DFT results

Cl at the fcc Cu Σ5 (310)[001] symmetric tilt GB, substituting on the most compressed Cu site, one solute atom per 0.81 nm² by DFT (r2SCAN) (remark: this method missed its lab check) -> energy of the segregated solute minus that of the solute on a substitutional site in bulk Cu -0.88 eV